Within HISS, V_O near the interface of SiO$_{2}$ on Si$_{0.5}$Ge$_{0.5}$(001), Si$_{0.5}$Ge$_{0.5}$ lattice-matched in plane to Si (SiO$_{2}$ (amorphous), 0.7 Å in from interface 2, site with silicon coordination 2, μ$_{e}$ at the Si$_{0.5}$Ge$_{0.5}$ valence band top, energy referred to O$_{2}$ molecules) (remark: one site in one model; includes a wider rearrangement of the stack; the carrier is trapped on other atoms nearby; not converged with the cell's size; not checked against measurements) is found to have a formation energy of the defect with charge q = -2 of 9.93 eV.
a proton bound to O at the 180° domain wall on (11-20) in R3c LiNbO3 (Y wall, q = +1, defect at rhombohedral fractional coordinates (0.25, 0.625, 0.875) of the non-polar parent, wall area per defect 82 Å²) was studied in r2SCAN+rVV10 (remark: not checked against measurements), where its barrier to domain-wall motion in the defect-free reference, same wall area equals 0.212 eV.
A Ga atom (bonded to 5 O; 3.83 Å from the defect) at an O vacancy (charge +2; the missing O was bonded to 1 Ga and 2 Zn; nearest metals Zn at 1.9 Å, Zn at 2.0 Å, Ga at 2.2 Å, Zn at 3.3 Å and Ga at 3.5 Å) in a-InGaZnO$_{4}$ at a low density of 5.24 g/cm³ was studied in DFT (r2SCAN) (remark: not checked against measurements; a learned potential made the glass; without the cell's charged background, about 0.2 eV higher per unit of positive charge; with the core hole its sign may differ), where its Ga 1s binding energy shift without final-state effects, relative to the Ga average in the defect-free film equals 0.10 eV and its initial-state ΔBE(Ga 1s) vs. the same atom without the defect equals 0.12 eV.
manganese-doped tetragonal Hf$_{0.5}$Zr$_{0.5}$O$_{2}$ (space group P42/nmc) with Mn on 9.38% of its cation sites and compensating vacancies on 4.69% of its O sites (zero pressure, one Zr$_{15}$Hf$_{14}$Mn$_{3}$O$_{61}$ SQS) was studied in r2SCAN+rVV10 (remark: not checked against measurements; the tetragonal cell is distorted, and is tetragonal only on average), where its mean optical dielectric constant equals 4.86.